Computed values

r²SCAN+rVV10 run on amorphous MoO3 with 4.1 × 10¹⁴ OH/cm² (model of Mo native oxide), reaction O-H* + HfCl4 → O-HfCl3* + HCl at a full inhibitor layer of (dimethylamino)trimethylsilane (bound by SiMe3(NMe2) + H* → SiC3H9* + C2H7N; 2.7 per nm²), less one molecule per cell,, simulation cell cross-section 1.46 nm² (remark: a surface atom is drawn up, over an unknown barrier; an unconfirmed saddle; one patch of a glass that a learned potential made) finished: net Bader charge of the reacting H atom at the TS = 0.40 e, net Bader charge of the reacting Hf atom at the TS = 2.53 e, net Bader charge of the reacting Cl atom at the TS = -0.37 e
r²SCAN+rVV10 run on NH2/NH-terminated amorphous Si3N4 (4.3 NH2/nm², 4.3 NH/nm²), reaction N-H* + Hf(MeCp)2Me(OMe) → N-Hf(MeCp)2(OMe)* + CH4 (Hf(MeCp)2Me(OMe) = methoxo(methyl)bis(methylcyclopentadienyl)hafnium), simulation cell cross-section 1.16 nm² (remark: one patch of a glass that a learned potential made; the slab has a lower form) finished: net Bader charge of the reacting H atom at the TS = 0.36 e, net Bader charge of the reacting Hf atom at the TS = 2.34 e, net Bader charge of the reacting C atom at the TS = -0.39 e
r²SCAN+rVV10 run on otherwise H-covered (0001) surface of 4H-SiC, reaction SiH3* → SiH2* + H* (decomposition of an adsorbed fragment; the group's H moves to a surface Si atom that is two bonds from its site) at two neighbouring top atoms (Si-SiH3 and bare Si), periodic surface cell, 0.98 nm² finished: net Bader charge of the reacting H atom at the saddle point = -0.48 e
r²SCAN+rVV10 run on bare Ir(111), reaction C5H5* + H* → CpH (ligand's removal by adsorbed hydrogen; following CpH → C5H5* + H*), 1.02 nm² cell finished: net Bader charge of the reacting H atom at the saddle point = 0.05 e
r²SCAN+rVV10 run on methylated amorphous SiO2 with 2.8 × 10¹⁴ Si-CH3/cm² and 1.4 × 10¹⁴ OH/cm² (SiOCH model), reaction O-H* + Mo(NtBu)2(NMe2)2 → O-Mo(NtBu)2(NMe2)* + HNMe2 (Mo(NtBu)2(NMe2)2 = bis(tert-butylimido)bis(dimethylamido)molybdenum), simulation cell cross-section 1.45 nm² (remark: one patch of a glass that a learned potential made; the slab may have a lower form) finished: net Bader charge of the reacting H atom at the TS = 0.59 e, net Bader charge of the reacting Mo atom at the TS = 2.25 e, net Bader charge of the reacting N atom at the TS = -1.19 e
r²SCAN+rVV10 run on otherwise H-covered GaN(0001), reaction C2H5* + H* → C2H6(g) (recombinative desorption) at two neighbouring top atoms (Ga-C2H5 and Ga-H), H on three top atoms in four, 1.05 nm² cell finished: net Bader charge of the reacting H atom at the saddle point = 0.06 e, net Bader charge of the reacting C atom at the saddle point = -0.36 e
r²SCAN+rVV10 run on bare Rh(111) surface, reaction C5H5* → C5H4* + H* (ligand's decomposition on a metal; following CpH → C5H5* + H), periodic surface cell, 0.99 nm² (remark: r2SCAN+rVV10's magnetism here may be an artefact) finished: net Bader charge of the reacting H atom at the saddle point = 0.01 e
r²SCAN+rVV10 run on amorphous TiO2 surface with an OH density of 4.1 nm⁻², reaction O-H* + MoO2Cl2 → O-MoO2Cl* + HCl at a full inhibitor layer of butylphosphonic acid (bound by BuPO3H2 + OH* → PC4H10O3* + H2O; 3.4 per nm²), less one molecule per cell,, simulation cell cross-section 1.46 nm² (remark: an unconfirmed saddle; one patch of a glass that a learned potential made; the reference layer relaxed to a lower form) finished: net Bader charge of the reacting H atom at the TS = 0.46 e, net Bader charge of the reacting Mo atom at the TS = 2.56 e, net Bader charge of the reacting Cl atom at the TS = -0.49 e
r²SCAN+rVV10 run on hydroxylated wurtzite ZnO(0001) surface with a bridging OH density of 5.6 nm⁻², reaction O-H* + GaMe3 → O-GaMe2* + CH4 (first ligand exchange), periodic surface cell, 1.08 nm² (remark: the polar slab has an unscreened field) finished: net Bader charge of the reacting H atom at the saddle point = 0.39 e, net Bader charge of the reacting Ga atom at the saddle point = 1.51 e, net Bader charge of the reacting C atom at the saddle point = -0.40 e
r²SCAN+rVV10 run on amorphous Al2O3 surface with an OH density of 7.2 nm⁻², reaction C2H3O2* + H* → AcOH at a full inhibitor layer of acetic acid (bound by AcOH + OH* → C2H3O2* + H2O; 5.4 per nm²), simulation cell cross-section 1.11 nm² (remark: an unconfirmed saddle; one patch of a glass that a learned potential made; the slab has a lower form) finished: net Bader charge of the reacting H atom at the TS = 0.67 e
r²SCAN+rVV10 run on hydroxylated monoclinic ZrO2(-111), with 4.5 bridging OH per nm², reaction C4H10O3P* + H2O → BuPO3H2 + OH* at a full inhibitor layer of butylphosphonic acid (bound by BuPO3H2 + OH* → PC4H10O3* + H2O; 4.5 per nm²), 1.33 nm² cell (remark: the reference surface relaxed to a lower form) finished: net Bader charge of the reacting H atom at the TS = 0.64 e
r²SCAN+rVV10 run on AlN (0001) face covered with adsorbed hydrogen, reaction Al(CH3)3(g) + H* → Al(CH3)2* + CH4(g) (exchange with a surface group; the molecule's C atom bonds to the surface group's H atom, and the rest of the molecule stays on the surface) at a surface Al atom, θ(H) = 3/4, in-plane cell area 1.00 nm² (remark: other bonds change too) finished: net Bader charge of the reacting H atom at the saddle point = -0.81 e, net Bader charge of the reacting C atom at the saddle point = -0.50 e
r²SCAN+rVV10 run on amorphous HfO2 surface with an OH density of 6.7 nm⁻², reaction O-H* + HfCp(NMe2)3 → O-Hf(C5H5)(NMe2)2* + HNMe2 (HfCp(NMe2)3 = (cyclopentadienyl)tris(dimethylamido)hafnium) at a full inhibitor layer of benzenethiol (bound by PhSH + OH* → C6H5S* + H2O; 4.2 per nm²), simulation cell cross-section 1.19 nm² (remark: a surface atom is drawn up, over an unknown barrier; an unconfirmed saddle; one patch of a glass that a learned potential made) finished: net Bader charge of the reacting H atom at the TS = 0.60 e, net Bader charge of the reacting Hf atom at the TS = 2.41 e, net Bader charge of the reacting N atom at the TS = -1.21 e
r²SCAN+rVV10 run on pristine Cu(111), reaction C5HF6O2* + H2O → Hhfac + OH* at a full inhibitor layer of hexafluoroacetylacetone (enol) (bound by Hhfac → C5HO2F6* + ½ H2; 2.7 per nm²), simulation cell cross-section 1.48 nm² finished: net Bader charge of the reacting H atom at the TS = 0.64 e
r²SCAN+rVV10 run on disordered RuO2 adlayer on Ru(0001) with surface OH coverage of 3.8 per nm² (model of native RuOx on Ru), reaction O-H* + HfCl4 → O-HfCl3* + HCl, simulation cell cross-section 1.57 nm² (remark: a structure isn't fully relaxed; one patch of a glass that a learned potential made) finished: net Bader charge of the reacting H atom at the TS = 0.41 e, net Bader charge of the reacting Hf atom at the TS = 2.52 e, net Bader charge of the reacting Cl atom at the TS = -0.39 e
r²SCAN+rVV10 run on pristine Ru(0001), reaction Hthd → thd* + H* (by O-H scission; Hthd = 2,2,6,6-tetramethyl-3,5-heptanedione (enol)), simulation cell cross-section 1.57 nm² finished: net Bader charge of the reacting H atom at the TS = 0.14 e
r²SCAN+rVV10 run on amorphous Ta2O5 surface with an OH density of 4.7 nm⁻², reaction [C2H3O2]H* + Hf(NMe2)4 → [C2H3O2]Hf(NMe2)3* + HNMe2 (Hf(NMe2)4 = tetrakis(dimethylamido)hafnium) at a full inhibitor layer of acetic acid (bound by AcOH + OH* → C2H3O2* + H2O; 3.9 per nm²), less one molecule per cell,, simulation cell cross-section 1.27 nm² (remark: one patch of a glass that a learned potential made; the slab has a lower form) finished: net Bader charge of the reacting H atom at the TS = 0.65 e, net Bader charge of the reacting O atom at the TS = -1.21 e, net Bader charge of the reacting Hf atom at the TS = 2.47 e, net Bader charge of the reacting N atom at the TS = -1.25 e
r²SCAN+rVV10 run on pristine Mo(110), reaction MoCp2H2 → MoH(C5H5)2* + H* (MoCp2H2 = bis(cyclopentadienyl)dihydridomolybdenum) at a full inhibitor layer of acetic acid (bound by AcOH → C2H3O* + O* + ½ H2; 3.9 per nm²), simulation cell cross-section 1.54 nm² (remark: a spectator ligand has slipped on or left its metal) finished: net Bader charge of the reacting H atom at the TS = -0.43 e
r²SCAN+rVV10 run on pristine Pt(111), reaction [C5H6O2]H* + MoO2Cl2 → [C5H6O2]MoOCl2(OH)* at a full inhibitor layer of acetylacetone (enol) (bound by Hacac → C5H7O2* + ½ H2; 2.4 per nm²), simulation cell cross-section 1.67 nm² finished: net Bader charge of the reacting H atom at the TS = 0.64 e, net Bader charge of the reacting Mo atom at the TS = 2.51 e
r²SCAN+rVV10 run on hydroxylated rutile SnO2(110), with 4.7 terminal OH and 4.7 bridging OH per nm², reaction O-H* + SiMe3(NMe2) → O-SiMe3* + HNMe2 (SiMe3(NMe2) = (dimethylamino)trimethylsilane), simulation cell cross-section 1.29 nm² (remark: sensitive to the slab's thickness) finished: net Bader charge of the reacting H atom at the TS = 0.44 e, net Bader charge of the reacting Si atom at the TS = 2.96 e, net Bader charge of the reacting N atom at the TS = -1.11 e
r²SCAN+rVV10 run on amorphous WO3 with 4.1 × 10¹⁴ OH/cm² (model of W native oxide), reaction O-H* + MoO2Cl2 → O-MoO2Cl* + HCl at a full inhibitor layer of ethanol (bound by EtOH + OH* → C2H5O* + H2O; 3.4 per nm²), simulation cell cross-section 1.46 nm² (remark: one patch of a glass that a learned potential made) finished: net Bader charge of the reacting H atom at the TS = 0.56 e, net Bader charge of the reacting Mo atom at the TS = 2.56 e, net Bader charge of the reacting Cl atom at the TS = -0.67 e
r²SCAN+rVV10 run on OH-covered Cu2O(100) (5.6 bridging OH per nm²), a model for native Cu oxide, reaction O-H* + Hf(MeCp)2Me(OMe) → O-Hf(MeCp)2Me* + MeOH (Hf(MeCp)2Me(OMe) = methoxo(methyl)bis(methylcyclopentadienyl)hafnium), simulation cell cross-section 1.43 nm² finished: net Bader charge of the reacting H atom at the TS = 0.62 e, net Bader charge of the reacting Hf atom at the TS = 2.29 e